First-principles data

InGeBi [Pnma] was studied in r2SCAN meta-GGA, where its ρ$_{calc}$ equals 8.342 g/cm³, its mean nearest-neighbour distance equals 3.017 Å, its lattice constant a equals 8.970 Å, its b equals 3.241 Å, its lattice constant c equals 10.86 Å and its average of the 10 shortest interatomic distances from the Ge site equals 3.190 Å.

InAuNi$_{2}$ [Pm$\bar{3}$m] was studied in r2SCAN meta-GGA, where its ρ$_{calc}$ equals 12.35 g/cm³, its mean nearest-neighbour distance equals 2.656 Å and its lattice constant a equals 6.135 Å.